First-principles data

the gas-phase protolysis NbF5 + (CH3)3CNH2 → Nb((CH3)3CNH)F4 + HF by transition-state theory with Eckart tunneling on ωB97M-V//ωB97X-D3(BJ) (remark: this method missed its lab check on rates; the pair may be trapped as a complex) => base-10 logarithm of the high-pressure-limit probability of reaction per collision at 100 °C -10.2, base-10 logarithm of the high-pressure-limit probability of reaction per collision at 200 °C -9.1, base-10 logarithm of the high-pressure-limit probability of reaction per collision at 300 °C -8.3, base-10 logarithm of the high-pressure-limit probability of reaction per collision at 400 °C -7.8
clean (100)-oriented TiN surface, reaction [C4H10O3Si]H* + Ru(EtCp)2 → [C4H10O3Si]Ru(EtCp)* + EtCpH (Ru(EtCp)2 = bis(ethylcyclopentadienyl)ruthenium) at a full inhibitor layer of butyltrihydroxysilane (bound by Si(nBu)(OH)3 → SiC4H11O3* + ½ H2; 5.6 per nm²), 1.78 nm² periodic slab, gas held at 10 Pa by transition-state theory on optB88-vdW//r2SCAN+rVV10 (remark: not checked against measurements; from a constrained structure, not a true saddle; with estimated vibrations) => log10 of the probability of reaction per gas-surface collision at 250 °C -82.9
gas-phase abstraction Pt(acac)2 + OH → Pt(CH3C(O)CHC(CH2)O)(acac) + H2O, acac: acetylacetonate by transition-state theory with Eckart tunneling on ωB97M-V//ωB97X-D3(BJ) (remark: not checked against measurements) => base-10 logarithm of the high-pressure-limit probability of reaction per collision at 100 °C -3.4, base-10 logarithm of the high-pressure-limit probability of reaction per collision at 200 °C -3.4, base-10 logarithm of the high-pressure-limit probability of reaction per collision at 300 °C -3.4, base-10 logarithm of the high-pressure-limit probability of reaction per collision at 400 °C -3.4
protonolysis reaction IrF6(g) + HCl(g) → IrClF5(g) + HF(g) by transition-state theory with Eckart tunneling on ωB97M-V//ωB97X-D3(BJ) (remark: this method missed its lab check on rates; one step's saddle wasn't found in DFT; strong spin-orbit coupling is left out) => base-10 logarithm of the high-pressure-limit probability of reaction per collision at 100 °C -15.8, base-10 logarithm of the high-pressure-limit probability of reaction per collision at 200 °C -12.9, base-10 logarithm of the high-pressure-limit probability of reaction per collision at 300 °C -10.9, base-10 logarithm of the high-pressure-limit probability of reaction per collision at 400 °C -9.6